Relaxed structures from a DFT study of Au on Ga's site at the Ga core of the Lomer edge dislocation in GaAs (F-43m)

They can include metastable forms and reference structures, such as a clean host or a free molecule. Learned potentials proposed many of the starting structures, and made any amorphous part.

The defect in the dipole's cell (As280AuGa279, charge -2), relaxed in r2SCAN:
560
Lattice="19.9079 -20.1493 -2.0116 19.9108 20.1493 1.9971 0 0 16.0337" pbc="T T T"
Ga 19.954 -18.002 -0.006
As 22.044 -16.581 -0.008
As 18.072 -16.515 -0.007
Ga 20.439 -12.25 -0.007
Ga 24.426 -12.299 -0.009
Ga 16.545 -12.141 -0.006
Ga 12.631 -11.977 -0.005
As 26.515 -10.902 -0.009
As 18.53 -10.752 -0.006
As 22.452 -10.812 -0.008
As 10.616 -10.672 -0.004
As 14.639 -10.678 -0.005
Ga 8.629 -6.665 -0.003
Ga 12.594 -6.669 -0.004
Ga 16.487 -6.553 -0.005
Ga 20.359 -6.471 -0.008
Ga 24.374 -6.474 -0.009
Ga 28.469 -6.388 -0.01
Ga 32.586 -6.383 -0.011
As 10.614 -5.358 -0.002
As 6.724 -5.216 0
As 14.495 -5.212 -0.003
As 18.348 -5.03 -0.006
As 22.315 -5.028 -0.008
As 26.355 -4.98 -0.01
As 34.696 -4.976 -0.012
As 30.525 -4.859 -0.011
Ga 9.337 -1.199 -0.02
Ga 11.783 -1.205 -0.001
Ga 5.596 -0.811 -0.024
Ga 15.653 -0.806 -0.008
Ga 1.56 -0.733 0.001
Ga 19.682 -0.738 -0.008
Ga 23.724 -0.7 -0.009
Ga 37.331 -0.696 -0.013
Ga 27.815 -0.624 -0.01
Ga 33.239 -0.622 -0.012
As 7.702 0.553 0.082
As 19.555 -19.409 1.996
Ga 18.293 -15.097 1.996
Ga 22.26 -15.147 1.988
As 20.329 -13.675 1.997
As 24.344 -13.739 2.002
As 16.477 -13.52 1.998
Ga 18.525 -9.356 1.998
Ga 22.449 -9.368 1.995
Ga 26.5 -9.411 1.992
Ga 10.614 -9.326 2
Ga 14.625 -9.33 1.998
As 8.606 -8.012 2.001
As 12.624 -8.014 1.999
As 16.574 -7.927 1.998
As 20.466 -7.895 1.997
As 24.464 -7.935 1.995
As 28.512 -7.885 1.994
Ga 10.605 -4.015 1.999
Ga 6.836 -3.839 2.001
Ga 14.364 -3.84 1.999
Ga 18.144 -3.613 1.997
Ga 22.122 -3.595 1.996
Ga 26.218 -3.524 1.994
Ga 34.837 -3.518 1.993
Ga 30.529 -3.364 1.993
As 8.788 -2.501 1.997
As 12.419 -2.488 1.999
As 5.112 -2.194 2.003
As 16.099 -2.201 1.998
As 20.042 -2.146 1.997
As 24.055 -2.12 1.996
As 36.995 -2.117 1.991
As 28.22 -2.027 1.994
As 32.83 -2.024 1.993
Ga 13.079 1.964 1.997
Ga 4.098 2.124 2.005
Au 8.579 2.081 2.018
Ga 17.198 2.107 1.997
Ga 21.2 2.146 1.996
Ga 25.132 2.204 1.996
Ga 35.925 2.206 1.991
Ga 28.795 2.678 1.994
Ga 32.261 2.679 1.992
As 10.796 3.18 1.999
As 6.296 3.382 2.006
As 15.043 3.478 1.999
As 19.118 3.585 1.997
As 23.076 3.636 1.996
As 26.774 3.93 1.994
As 34.281 3.931 1.992
As 30.527 4.275 1.993
Ga 8.61 7.684 2.002
Ga 12.657 7.725 2
Ga 16.72 7.868 1.999
Ga 20.708 7.901 1.997
Ga 24.6 8.009 1.995
Ga 28.513 8.172 1.994
As 10.622 9.234 2.001
As 14.646 9.278 2
As 18.696 9.339 1.999
As 22.615 9.396 1.996
As 26.506 9.472 1.995
Ga 24.645 13.593 1.995
Ga 16.774 13.686 2
Ga 20.779 13.677 1.999
As 18.828 15.127 1.999
As 22.784 15.113 1.999
As 7.698 0.55 3.936
Ga 6.38 4.863 3.947
Ga 19.954 -18.005 3.998
As 22.043 -16.57 3.997
As 18.075 -16.513 4.001
Ga 24.423 -12.289 3.996
Ga 20.439 -12.25 4
Ga 16.545 -12.141 4.002
Ga 12.631 -11.977 4.003
As 26.514 -10.898 3.997
As 18.53 -10.752 4.002
As 22.449 -10.807 4.004
As 10.616 -10.672 4.004
As 14.638 -10.678 4.002
Ga 8.628 -6.665 4.004
Ga 12.594 -6.668 4.002
Ga 16.487 -6.553 4.001
Ga 20.359 -6.471 4
Ga 24.375 -6.475 3.999
Ga 28.468 -6.388 3.997
Ga 32.585 -6.382 3.998
As 10.614 -5.358 4
As 6.724 -5.216 4.002
As 14.495 -5.211 4.001
As 18.348 -5.029 4
As 22.315 -5.028 4
As 26.355 -4.98 3.999
As 34.695 -4.975 3.997
As 30.525 -4.859 3.998
Ga 9.339 -1.199 4.012
Ga 11.784 -1.204 3.998
Ga 5.591 -0.813 4.031
Ga 15.652 -0.805 4.002
Ga 1.559 -0.732 4.007
Ga 19.682 -0.738 4.001
Ga 23.723 -0.7 4
Ga 37.331 -0.695 3.995
Ga 27.815 -0.624 3.998
Ga 33.239 -0.622 3.997
As 13.473 0.542 3.992
As 3.681 0.685 3.996
As 17.55 0.695 4
As 21.584 0.743 4.001
As 25.621 0.814 4
As 35.431 0.817 3.995
As 29.282 1.339 3.998
As 31.771 1.34 3.996
Ga 10.683 4.64 3.999
Ga 14.85 4.918 4.004
Ga 18.894 5.009 4.002
Ga 22.856 5.053 4.001
Ga 26.683 5.304 3.999
Ga 34.374 5.306 3.995
Ga 30.528 5.576 3.997
As 8.589 6.176 3.996
As 12.691 6.247 4.019
As 16.813 6.418 4.005
As 20.822 6.477 4.002
As 24.67 6.63 3.999
As 28.519 6.836 3.998
As 32.536 6.837 3.996
Ga 10.621 10.735 4.004
Ga 14.653 10.761 4.006
Ga 18.694 10.785 4.003
Ga 22.616 10.793 4
Ga 26.516 10.821 3.999
As 16.686 12.227 4.005
As 24.565 12.219 3.999
As 12.633 12.271 4.005
As 20.673 12.251 4.002
Ga 22.999 16.538 4.001
Ga 19.025 16.562 4.003
As 21.098 18.005 4.002
As 19.555 -19.406 6.005
Ga 18.295 -15.097 6.005
Ga 22.259 -15.148 6.001
As 20.33 -13.673 6.005
As 24.346 -13.742 6.002
As 16.478 -13.52 6.006
Ga 18.525 -9.356 6.006
Ga 22.447 -9.365 6.006
Ga 26.501 -9.41 6
Ga 10.615 -9.327 6.007
Ga 14.625 -9.33 6.006
As 8.607 -8.014 6.007
As 12.624 -8.014 6.005
As 16.574 -7.926 6.005
As 20.465 -7.893 6.007
As 24.464 -7.935 6.004
As 28.511 -7.883 6.003
Ga 10.614 -4.029 6.007
Ga 6.836 -3.86 6.013
Ga 14.369 -3.847 6.005
Ga 18.146 -3.615 6.005
Ga 22.123 -3.596 6.004
Ga 26.218 -3.524 6.003
Ga 34.835 -3.519 6.001
Ga 30.528 -3.364 6.002
As 8.789 -2.525 6.008
As 12.425 -2.495 5.997
As 5.098 -2.228 6.015
As 16.101 -2.204 6.003
As 20.043 -2.146 6.005
As 24.055 -2.119 6.004
As 36.993 -2.117 5.999
As 28.22 -2.026 6.002
As 32.829 -2.024 6.001
Ga 8.115 1.819 5.969
Ga 13.023 1.922 5.997
Ga 4.056 2.088 5.997
Ga 17.172 2.101 6.003
Ga 21.189 2.146 6.004
Ga 25.128 2.204 6.004
Ga 35.927 2.206 5.998
Ga 28.793 2.678 6.002
Ga 32.261 2.679 6
As 10.612 3.089 5.991
As 6.233 3.459 5.997
As 14.991 3.465 6.005
As 19.097 3.582 6.006
As 23.068 3.635 6.005
As 26.771 3.929 6.003
As 34.283 3.931 6
As 30.526 4.275 6.001
Ga 8.602 7.685 5.991
Ga 12.657 7.732 6.015
Ga 16.718 7.869 6.009
Ga 20.707 7.901 6.006
Ga 24.6 8.009 6.004
Ga 28.513 8.172 6.002
As 10.618 9.233 6.009
As 14.646 9.28 6.016
As 18.695 9.339 6.008
As 22.614 9.396 6.004
As 26.506 9.471 6.003
Ga 24.645 13.593 6.003
Ga 16.773 13.687 6.009
Ga 20.779 13.678 6.005
As 18.828 15.127 6.006
As 22.784 15.114 6.003
Ga 19.954 -18.006 8.01
As 22.044 -16.569 8.009
As 18.076 -16.513 8.01
Ga 20.44 -12.25 8.01
Ga 24.429 -12.296 8.009
Ga 16.546 -12.142 8.01
Ga 12.631 -11.977 8.011
As 26.512 -10.897 8.007
As 18.531 -10.751 8.01
As 22.453 -10.813 8.009
As 10.616 -10.673 8.011
As 14.639 -10.679 8.009
Ga 8.632 -6.673 8.013
Ga 12.598 -6.674 8.012
Ga 16.489 -6.555 8.01
Ga 20.357 -6.469 8.009
Ga 24.375 -6.475 8.008
Ga 28.468 -6.387 8.007
Ga 32.583 -6.383 8.006
As 10.618 -5.365 8.011
As 6.723 -5.23 8.014
As 14.497 -5.215 8.009
As 18.347 -5.029 8.01
As 22.315 -5.028 8.009
As 26.355 -4.979 8.007
As 34.694 -4.976 8.005
As 30.524 -4.858 8.006
Ga 9.377 -1.245 8.01
Ga 11.815 -1.232 8.009
Ga 5.54 -0.841 8.017
Ga 15.66 -0.813 8.008
Ga 1.546 -0.744 8.015
Ga 19.681 -0.74 8.009
Ga 23.723 -0.7 8.008
Ga 37.329 -0.698 8.003
Ga 27.816 -0.624 8.007
Ga 33.238 -0.622 8.005
As 7.723 0.514 8.027
As 13.47 0.536 8.004
As 3.672 0.691 8.013
As 17.547 0.696 8.009
As 21.582 0.744 8.009
As 25.62 0.815 8.009
As 35.432 0.818 8.003
As 29.282 1.339 8.006
As 31.771 1.341 8.005
Ga 10.62 4.606 7.994
Ga 6.397 4.887 8.002
Ga 14.828 4.907 8.008
Ga 18.883 5.007 8.009
Ga 22.85 5.053 8.009
Ga 26.681 5.304 8.007
Ga 34.374 5.305 8.004
Ga 30.528 5.576 8.005
As 8.582 6.195 8.009
As 12.653 6.212 8.009
As 16.795 6.41 8.011
As 20.814 6.475 8.009
As 24.666 6.629 8.007
As 28.518 6.835 8.006
As 32.537 6.836 8.004
Ga 10.617 10.734 8.012
Ga 14.652 10.763 8.017
Ga 18.692 10.785 8.012
Ga 22.614 10.791 8.008
Ga 26.516 10.819 8.007
As 16.685 12.227 8.015
As 24.564 12.217 8.006
As 12.631 12.27 8.014
As 20.672 12.25 8.009
Ga 22.979 16.516 8.017
Ga 19.021 16.56 8.01
As 21.094 18.002 8.006
As 19.555 -19.407 10.016
Ga 18.294 -15.096 10.015
Ga 22.259 -15.148 10.018
As 20.33 -13.673 10.014
As 24.347 -13.743 10.016
As 16.478 -13.519 10.015
Ga 18.526 -9.356 10.015
Ga 22.448 -9.366 10.012
Ga 26.501 -9.41 10.014
Ga 10.616 -9.33 10.016
Ga 14.628 -9.334 10.014
As 8.608 -8.018 10.017
As 12.627 -8.02 10.014
As 16.574 -7.927 10.015
As 20.466 -7.894 10.012
As 24.464 -7.935 10.012
As 28.511 -7.884 10.011
Ga 10.615 -4.033 10.016
Ga 6.838 -3.869 10.017
Ga 14.375 -3.855 10.016
Ga 18.147 -3.616 10.014
Ga 22.123 -3.596 10.013
Ga 26.218 -3.524 10.012
Ga 34.835 -3.52 10.009
Ga 30.528 -3.366 10.01
As 8.788 -2.525 10.016
As 12.43 -2.505 10.017
As 5.106 -2.228 10.021
As 16.101 -2.205 10.015
As 20.043 -2.146 10.014
As 24.055 -2.119 10.013
As 36.993 -2.117 10.008
As 28.22 -2.026 10.011
As 32.829 -2.024 10.009
Ga 8.166 1.887 10.021
Ga 13.035 1.907 10.015
Ga 4.053 2.086 10.022
Ga 17.17 2.1 10.014
Ga 21.187 2.146 10.013
Ga 25.127 2.204 10.013
Ga 35.927 2.206 10.008
Ga 28.793 2.678 10.011
Ga 32.261 2.68 10.009
As 10.614 3.1 10.018
As 6.234 3.462 10.021
As 14.987 3.466 10.015
As 19.094 3.583 10.014
As 23.066 3.635 10.013
As 26.77 3.93 10.011
As 34.283 3.932 10.009
As 30.526 4.275 10.01
Ga 8.601 7.692 10.019
Ga 12.636 7.708 10.017
Ga 16.71 7.864 10.014
Ga 20.703 7.899 10.013
Ga 24.598 8.008 10.011
Ga 28.512 8.171 10.01
As 10.616 9.232 10.018
As 14.632 9.266 10.016
As 18.689 9.335 10.014
As 22.611 9.394 10.011
As 26.505 9.47 10.01
Ga 24.642 13.583 10.013
Ga 16.773 13.688 10.016
Ga 20.772 13.669 10.016
As 18.827 15.127 10.014
As 22.778 15.101 10.017
Ga 19.954 -18.005 12.022
As 22.044 -16.571 12.022
As 18.075 -16.513 12.019
Ga 24.424 -12.29 12.023
Ga 20.439 -12.25 12.02
Ga 16.546 -12.141 12.02
Ga 12.631 -11.977 12.02
As 26.514 -10.899 12.018
As 18.53 -10.751 12.019
As 22.449 -10.808 12.014
As 10.616 -10.672 12.022
As 14.639 -10.678 12.02
Ga 8.633 -6.673 12.021
Ga 12.599 -6.676 12.018
Ga 16.49 -6.556 12.02
Ga 20.36 -6.472 12.017
Ga 24.375 -6.475 12.016
Ga 28.468 -6.388 12.016
Ga 32.585 -6.383 12.013
As 10.619 -5.367 12.019
As 6.723 -5.231 12.021
As 14.497 -5.215 12.022
As 18.35 -5.031 12.018
As 22.316 -5.028 12.017
As 26.355 -4.98 12.016
As 34.695 -4.976 12.013
As 30.525 -4.859 12.014
Ga 9.376 -1.246 12.022
Ga 11.814 -1.232 12.024
Ga 5.541 -0.841 12.025
Ga 15.659 -0.813 12.021
Ga 1.546 -0.744 12.029
Ga 19.682 -0.739 12.018
Ga 23.723 -0.7 12.017
Ga 37.329 -0.698 12.013
Ga 27.815 -0.624 12.016
Ga 33.238 -0.622 12.014
As 7.723 0.514 12.016
As 13.47 0.536 12.027
As 3.673 0.691 12.031
As 17.547 0.696 12.018
As 21.582 0.744 12.017
As 25.62 0.815 12.017
As 35.432 0.818 12.012
As 29.282 1.34 12.015
As 31.771 1.341 12.014
Ga 10.62 4.606 12.041
Ga 6.398 4.886 12.04
Ga 14.829 4.907 12.022
Ga 18.883 5.008 12.019
Ga 22.851 5.053 12.017
Ga 26.681 5.305 12.015
Ga 34.374 5.306 12.013
Ga 30.528 5.576 12.014
As 8.582 6.195 12.028
As 12.653 6.212 12.024
As 16.796 6.411 12.019
As 20.814 6.475 12.018
As 24.666 6.629 12.016
As 28.518 6.836 12.015
As 32.536 6.837 12.013
Ga 10.617 10.734 12.024
Ga 14.652 10.762 12.015
Ga 18.689 10.78 12.018
Ga 22.612 10.787 12.016
Ga 26.517 10.816 12.015
As 16.684 12.227 12.017
As 20.668 12.243 12.018
As 24.563 12.211 12.015
As 12.63 12.269 12.02
Ga 22.977 16.515 12.018
Ga 19.018 16.556 12.02
As 21.093 18.001 12.019
As 19.556 -19.409 14.024
Ga 18.294 -15.097 14.025
Ga 22.261 -15.147 14.031
As 20.329 -13.675 14.022
As 24.347 -13.742 14.017
As 16.477 -13.52 14.024
Ga 18.526 -9.356 14.023
Ga 22.449 -9.368 14.022
Ga 26.5 -9.411 14.023
Ga 10.615 -9.327 14.026
Ga 14.626 -9.33 14.024
As 8.607 -8.013 14.028
As 12.625 -8.014 14.025
As 16.574 -7.927 14.025
As 20.467 -7.895 14.022
As 24.464 -7.935 14.021
As 28.512 -7.885 14.02
Ga 10.614 -4.031 14.023
Ga 6.834 -3.861 14.021
Ga 14.37 -3.847 14.026
Ga 18.148 -3.617 14.022
Ga 22.123 -3.596 14.021
Ga 26.218 -3.524 14.02
Ga 34.835 -3.52 14.017
Ga 30.528 -3.366 14.019
As 8.789 -2.529 14.022
As 12.425 -2.496 14.036
As 5.098 -2.227 14.027
As 16.102 -2.205 14.025
As 20.043 -2.146 14.022
As 24.055 -2.12 14.021
As 36.993 -2.118 14.017
As 28.22 -2.027 14.02
As 32.829 -2.025 14.018
Ga 13.024 1.923 14.034
Ga 4.057 2.088 14.047
Ga 17.173 2.101 14.024
Ga 21.189 2.146 14.022
Ga 25.128 2.204 14.021
Ga 35.927 2.206 14.017
Ga 28.793 2.678 14.019
Ga 32.261 2.679 14.018
As 10.613 3.088 14.044
As 6.234 3.457 14.045
As 14.991 3.465 14.026
As 19.098 3.583 14.023
As 23.068 3.635 14.021
As 26.771 3.93 14.019
As 34.283 3.932 14.017
As 30.526 4.275 14.018
Ga 8.603 7.684 14.046
Ga 12.657 7.732 14.019
Ga 16.718 7.868 14.021
Ga 20.706 7.9 14.022
Ga 24.6 8.008 14.02
Ga 28.513 8.171 14.019
As 10.618 9.232 14.027
As 14.646 9.28 14.017
As 18.694 9.338 14.023
As 22.613 9.395 14.021
As 26.506 9.47 14.02
Ga 24.642 13.582 14.018
Ga 16.771 13.684 14.023
Ga 20.772 13.668 14.02
As 18.825 15.124 14.024
As 22.777 15.1 14.019
Ga 8.114 1.814 14.077
As 13.474 0.54 16.037
As 3.683 0.683 16.047
As 17.551 0.695 16.027
As 21.585 0.743 16.025
As 25.621 0.815 16.025
As 35.431 0.817 16.02
As 29.282 1.339 16.023
As 31.771 1.34 16.022
Ga 10.685 4.641 16.034
Ga 14.851 4.918 16.027
Ga 18.895 5.009 16.027
Ga 22.856 5.053 16.026
Ga 26.683 5.304 16.024
Ga 34.374 5.306 16.022
Ga 30.528 5.576 16.023
As 8.59 6.176 16.041
As 12.692 6.248 16.015
As 16.813 6.418 16.026
As 20.822 6.477 16.026
As 24.67 6.63 16.025
As 28.519 6.836 16.024
As 32.537 6.837 16.022
Ga 10.621 10.735 16.031
Ga 14.653 10.761 16.027
Ga 18.693 10.784 16.028
Ga 22.614 10.791 16.026
Ga 26.517 10.819 16.024
As 16.685 12.226 16.028
As 20.672 12.25 16.028
As 24.565 12.217 16.026
As 12.633 12.271 16.029
Ga 22.979 16.515 16.02
Ga 19.02 16.558 16.028
As 21.093 18.001 16.03
Ga 6.384 4.86 16.095
